DFT results

We ran DFT-PBE on Sr2GaNbO6 (Fm-3m) (remark: doubtful) and found that its mean electron mass is 1.31 m_e.